Computed values

| compound | symmetry | method | result |
|---|---|---|---|
| ZnNaK₂B₅O₁₀ | #15 | r2SCAN | EFG Vzz (Zn) 2.44 ×10²¹ V/m²; EFG asymmetry (Zn) 0.85; absolute value of the nuclear quadrupole coupling constant of zinc 7.19 MHz; highest NQR transition frequency for Zn 1.95 MHz |
| ferropseudobrookite (Ti₂FeO₅) | - | r²SCAN+U | EFG Vzz (Fe) 18.5 ×10²¹ V/m²; EFG asymmetry (Fe) 0.20; EFG Vzz (Ti) 1.23 ×10²¹ V/m²; EFG asymmetry (Ti) 0.71; absolute value of the nuclear quadrupole coupling constant of titanium 7.33 MHz; highest NQR transition frequency for Ti 1.49 MHz |
| MnCoTeO₆ | #102 | r²SCAN+U | EFG Vzz (Co) -11.5 ×10²¹ V/m²; EFG asymmetry (Co) 0.19; absolute value of the nuclear quadrupole coupling constant of cobalt 117 MHz; highest NQR transition frequency for Co 25.0 MHz; EFG Vzz (Mn) -0.76 ×10²¹ V/m²; EFG asymmetry (Mn) 0.26 |
| Al₅Co₆Ti | #65 | r2SCAN | EFG Vzz (Ti) -0.20 ×10²¹ V/m²; EFG asymmetry (Ti) 0.93; absolute value of the nuclear quadrupole coupling constant of titanium 1.21 MHz; highest NQR transition frequency for Ti 0.235 MHz |
| Pd₈SbTe₂ | #12 | r2SCAN | EFG Vzz (Sb) 12.5 ×10²¹ V/m²; EFG asymmetry (Sb) 0.62; absolute value of the nuclear quadrupole coupling constant of antimony 164 MHz; highest NQR transition frequency for Sb 46.1 MHz; EFG Vzz (Te) 5.17 ×10²¹ V/m²; EFG asymmetry (Te) 0.86 |
| Ba3Pt2O9 | R-3c | r2SCAN | EFG Vzz (Ba) 3.45 ×10²¹ V/m²; EFG asymmetry (Ba) 0.73; absolute value of the nuclear quadrupole coupling constant of barium 19.7 MHz; highest NQR transition frequency for Ba 10.7 MHz |
| Pb₃Rb₂O₆ | #12 | r2SCAN | EFG Vzz (Rb) -8.92 ×10²¹ V/m²; EFG asymmetry (Rb) 0.25; absolute value of the nuclear quadrupole coupling constant of rubidium 28.8 MHz; highest NQR transition frequency for Rb 14.6 MHz |
| BiIn₃Hf₁₂ | #123 | r2SCAN | EFG Vzz (Bi) -1.40 ×10²¹ V/m²; EFG asymmetry (Bi) 0.00; absolute value of the nuclear quadrupole coupling constant of bismuth 14.3 MHz; highest NQR transition frequency for Bi 2.38 MHz |
| BeTlNaCl₄ | #11 | r²SCAN+rVV10 | EFG Vzz (Be) -0.031 ×10²¹ V/m²; EFG asymmetry (Be) 0.29; absolute value of the nuclear quadrupole coupling constant of beryllium 0.039 MHz; highest NQR transition frequency for Be 0.020 MHz |
| Ga₃CuPd₁₂ | #123 | r2SCAN | EFG Vzz (Cu) 0.81 ×10²¹ V/m²; EFG asymmetry (Cu) 0.00; absolute value of the nuclear quadrupole coupling constant of copper 4.30 MHz; highest NQR transition frequency for Cu 2.15 MHz |
| Ag4InAl2 | P3m1 | r2SCAN | EFG Vzz (In) -2.22 ×10²¹ V/m²; EFG asymmetry (In) 0.14; absolute value of the nuclear quadrupole coupling constant of indium 41.4 MHz; highest NQR transition frequency for In 6.90 MHz |
| In₂AgCa | #63 | r2SCAN | EFG Vzz (In) 6.16 ×10²¹ V/m²; EFG asymmetry (In) 0.84; absolute value of the nuclear quadrupole coupling constant of indium 115 MHz; highest NQR transition frequency for In 18.0 MHz |
| Ir₄MgBa₂Si₄ | #63 | r2SCAN | EFG Vzz (Ba) 12.3 ×10²¹ V/m²; EFG asymmetry (Ba) 0.21; absolute value of the nuclear quadrupole coupling constant of barium 70.1 MHz; highest NQR transition frequency for Ba 35.3 MHz; EFG Vzz (Mg) -3.26 ×10²¹ V/m²; EFG asymmetry (Mg) 0.26 |
| Ga₂Pd₅Mg₁₂ | #12 | r2SCAN | EFG Vzz (Ga) -4.76 ×10²¹ V/m²; EFG asymmetry (Ga) 0.22; absolute value of the nuclear quadrupole coupling constant of gallium 19.7 MHz; highest NQR transition frequency for Ga 9.92 MHz |
| ZnPt3O6 | Cmmm | r2SCAN | EFG Vzz (Zn) 5.75 ×10²¹ V/m²; EFG asymmetry (Zn) 0.41; absolute value of the nuclear quadrupole coupling constant of zinc 17.0 MHz; highest NQR transition frequency for Zn 4.94 MHz |
| CoLi₂Fr₂O₄ | #2 | r²SCAN+U | EFG Vzz (Co) 4.74 ×10²¹ V/m²; EFG asymmetry (Co) 0.99; absolute value of the nuclear quadrupole coupling constant of cobalt 48.1 MHz; highest NQR transition frequency for Co 9.22 MHz |